DFT results

tetragonal La2IrZn3Ge4 (No. 115) by DFT-r2SCAN => ε_1 at 633 nm -3.9, imaginary part of the dielectric function at 633 nm 23
hexagonal ZrIrSn (No. 190) by DFT-r2SCAN => ε_1 at 633 nm 16, imaginary part of the dielectric function at 633 nm 25
Y8Au3Te4Se (R-3m) by r²SCAN+rVV10 => ε_1 at 633 nm 3.1, imaginary part of the dielectric function at 633 nm 5.4
cubic ZrPdCuZn (No. 216) by DFT-r2SCAN => ε_1 at 633 nm 0.28, imaginary part of the dielectric function at 633 nm 8.3